{"formula": "TiV2Ir", "sg": "F-43m", "case": "Nb substituting for V (next to 4 Ti and 4 V), 1 in 16", "xc": "hybrid DFT (HSE06)", "density of states within about 0.4 eV of the Fermi energy [states/eV per atom]": 0.679}
{"formula": "orthorhombic MgY₂Rh₄P₃", "sg": "C222, #21", "case": "Zr_Y center, 1 in 6", "xc": "DFT (PBEsol)", "remark": "doubtful: it relaxed to a cell whose proportions differ from the given one's by over 8%", "density of states within about 0.4 eV of the Fermi energy [states/eV per atom]": 0.471}